DFT results

Calculations on an O vacancy near the interface of Si4O5N2 on Si(001) (0.3 Å into the amorphous Si4O5N2 from interface 1, total charge 0, reaction: Si-Si + H2 → Si-H + H-Si) with r2SCAN+rVV10 + transition-state theory with a kT/h prefactor (remark: one path at one site in one model; not checked against measurements) yield a log10 of the zero-point-corrected forward rate per second (at 125 °C) of -4.6, a log10 of the zero-point-corrected forward rate per second (at 400 °C) of 2.8, a log10 of the zero-point-corrected reverse rate per second (at 125 °C) of -13.4 and a log10 of the zero-point-corrected reverse rate per second (at 400 °C) of -2.4. With LAK on r2SCAN geometries, we obtain for an O atom (bonded to 2 In and 2 Zn; 3.37 Å from the defect) at interstitial H (charge -1; as H on metal; nearest metals Zn at 1.7 Å, In at 1.8 Å, In at 3.1 Å, Zn at 3.1 Å and In at 3.3 Å) in indium zinc oxide (amorphous, 1 In per 1 Zn) (remark: such values missed their lab check; a learned potential made the glass; usually not the lowest form at this charge; includes a lasting rearrangement of the glass; the sign means little, as η is near 1) a quadrupole coupling C_Q of ¹⁷O of 3.09 MHz. Calculations on a self-trapped-hole peroxide center with net charge +2 in amorphous Ga-Zn mixed oxide ([Ga]:[Zn] = 5:1) (in a few-Å radius around an O site at the VB edge (original nearest neighbors Ga 1.81 Å, Zn 1.88 Å, Zn 1.96 Å), EF at the CB edge, perfect film as reference) with r2SCAN meta-GGA (remark: a learned potential made the glass; not checked against measurements, and a related check on crystals missed; one site in one model; the holes would rather be in the valence band) yield a formation energy (charge +2) of 4.97 eV. With DFT (PBEsol), we obtain for antisite disorder in NiAl (Pm-3m) (long-range order parameter 0.51, where 1 is ordered and 0 random) (remark: a cell changed shape, which a film might not allow) a typical distance from Al to the nearest Al of 2.61 Å, a typical distance from Al to the nearest Ni of 2.39 Å and a typical distance from Ni to the nearest Ni of 2.52 Å. Calculations on SiGe (F-43m) with Ga on 3.7% of the Ge sites (8.7×10²⁰ cm⁻³) (ordered alloy, periodic array of neutral dopants, at the undoped r2SCAN lattice, no spin-orbit coupling) with LAK on r2SCAN geometries (remark: not checked against measurements) yield a number of free holes per dopant of 1. Calculations on an In atom (neighbours O at 2.06, 2.09, 2.15, 2.22 and 2.57 Å; nearest metal Ga at 3.23 Å; 4.42 Å from the defect) at an O vacancy (charge +1; the missing O was bonded to 3 In and 1 Zn; nearest metals In at 2.0 Å, Zn at 2.1 Å, In at 2.3 Å, In at 2.3 Å and In at 3.7 Å) in a-In–Ga–Zn–O with cation ratio In:Ga:Zn = 2:1:1 with r2SCAN meta-GGA (remark: not checked against measurements; a learned potential made the glass; it may ionize in a larger cell; this method's Ga and In couplings were 30 to 70% too small in two measured radicals; the isotropic part lacks core polarization; this form is never the stable one in HSE06) yield an isotropic ¹¹⁵In hyperfine coupling of 356 MHz, a principal ¹¹⁵In hyperfine value (smallest in size) of 350 MHz, a principal ¹¹⁵In hyperfine value (middle in size) of 350 MHz and a principal ¹¹⁵In hyperfine value (largest in size) of 367 MHz. With transition-state theory on optB88-vdW//r2SCAN+rVV10, we obtain for the reaction C2H5O* + H2O → EtOH + OH* at a full inhibitor layer of ethanol (bound by EtOH → C2H5O* + ½ H2; 6.7 per nm²) on bare W(110) (1.48 nm² cell, gas at 10 Pa) (remark: r2SCAN+rVV10 missed its lab check on layers' densities and losses) a log10 of the reverse rate constant in s⁻¹ (250 °C) of 12.9 and a log10 of the reaction probability per collision (250 °C) of -1.0. Calculations on an interstitial La in OSG (SiCOH) (a quarter of bridging linkages CH2) (net charge +1, mean of the cells) with r2SCAN meta-GGA (remark: the glass is a bond-switching model) yield a Bader charge of La (at the start of migration) of 2.10 e, a net spin moment (at the start of migration) of 0 μB, a distance from La to its nearest atom (at the start of migration) of 2.11 Å and a strain energy of the glass (at the start of migration) of 6.34 eV. Calculations on layered hexagonal (held flat) AlN with Zn on 6.25% of the cation sites and compensating vacancies on 2.08% of the N sites (stress-free, one quasi-random Al45Zn3N47 cell) with HSE06 on r2SCAN+rVV10 geometries (remark: not checked against measurements) yield a highest filled level relative to the wurtzite phase's (aligned at the anions) of 0.78 eV and a lowest empty level relative to the wurtzite phase's (aligned at the anions) of 0.43 eV. With transition-state theory on RPBE//r2SCAN+rVV10, we obtain for the ligand transfer Cl* + Sn(acac)2 → acac* + SnCl(acac), which hands acac to a top Mg atom (originally bonded to 5 Cl) on MgCl2(10-14) facet (1.56 nm² supercell) (remark: r2SCAN+rVV10 missed its lab check on barriers; a lower path may exist; the products lie above the transition state) a log10 of the rate constant of crossing the barrier in s⁻¹ (from the adsorbed state, 150 °C) of 2.6, a log10 of the rate constant of crossing the barrier in s⁻¹ (from the adsorbed state, 250 °C) of 4.4 and a log10 of the rate constant of crossing the barrier in s⁻¹ (from the adsorbed state, 350 °C) of 5.7. Calculations on interstitial Al in zinc-blende GaAs (F-43m) (charge +1, no free-carrier scattering, 1e20 defects/cm³, 300 K, relaxation-time approximation) with r2SCAN + T-matrix and Boltzmann transport (remark: this method missed its lab check on dopants that give free carriers; the defect's scattering is probably a little low) yield a phonon frequency (below which 50% of the heat is carried) of 1.3 THz and a phonon mean free path (below which 50% of the heat is carried) of 290 nm. Calculations on an isolated Cr⁰–Cs⁰ atom pair (lowest electronic state found, interaction energy divided by the bare nuclear Coulomb repulsion) with scalar-relativistic r2SCAN (remark: not checked against measurements) yield a screening function (2.2 Å apart) of 0.000197, a screening function (2.4 Å apart) of 9.07e-05, a screening function (2.6 Å apart) of 2.08e-05, a screening function (2.8 Å apart) of -2.74e-05 and a screening function (3 Å apart) of -6.04e-05. Calculations on CHCHCCHCH on Ni-terminated δ-Ni2Si(100), axes b < a < c with r2SCAN+rVV10//rev-vdW-DF2 (remark: the same calculation in rev-vdW-DF2 missed its lab check) yield a formation energy (against CH4(g) and H2(g)) of 6.09 eV. Calculations on gaseous BH3(NCMe) (name: (acetonitrile)trihydridoboron) with CCSD(T)//ωB97X-D3(BJ) (remark: not checked against measurements) yield a vertical ionization energy of 10.42 eV, an adiabatic ionization energy of 8.92 eV, an adiabatic electron affinity of 0.08 eV and an anion vertical detachment energy of 1.29 eV. Calculations on GeH4 adsorbed on fluorinated wurtzite ZnO(10-10), with 11.9 F per nm² (coverage 0.75 per nm², intact) with r2SCAN+rVV10 (remark: the surface is metastable, as it has a lower form) yield a deformation energy of the surface of 0.13 eV, a deformation energy of the adsorbate of 0.04 eV, an interaction energy of the deformed adsorbate and surface of -0.55 eV, a nonlocal dispersion term of the adsorption energy of -0.21 eV, a zero-point energy change on adsorption of 0.05 eV and a highest harmonic wavenumber of the adsorbate of 2211 cm-1. With rev-vdW-DF2, we obtain for the band of the antisymmetric C-H stretch of CH3 bonded to Ga (4 modes per cell) at the reacting site after the step O-H* + GaMe3 → O-GaMe2* + CH4 on α-cristobalite SiO2(101) with a single-silanol density of 4.9 nm⁻² (1.6 nm² surface cell) (remark: the product may have lower forms) a mean length of the stretching bonds of 1.100 Å.